tetragonal LaSeF (P4/nmm, No. 129), using the YSeF cell parameters / r2SCAN / mean nearest-neighbour (NN) spacing: 2.625 angstrom / mean La-site bond distance (CN = 4): 2.482 angstrom
monoclinic Na4H2O2BrCl (Pm, No. 6) / CAM-B3LYP / lowest optical phonon frequency at Γ (imaginary shown as negative): 67.05 1/cm